DFT results

| Crystal | Symmetry | Case | Functional | Remark | Aluminum-27 A-tensor principal value closest to zero [MHz] | Principal ²⁷Al hyperfine coupling of second-largest magnitude [MHz] | Largest-magnitude principal component of A(²⁷Al) [MHz] |
|---|---|---|---|---|---|---|---|
| wurtzite AlN | P63mc | Y on Al's site next to Zn on Al's site, charge 0, spin 1/2, about Cs symmetry, nucleus: Al with 4 N at 1.85 to 1.91 Å, 3.38 Å from the atom with the most spin, mean of 2 alike | HSE | the isotropic part lacks core polarization | -2.31 | -3.33 | -3.58 |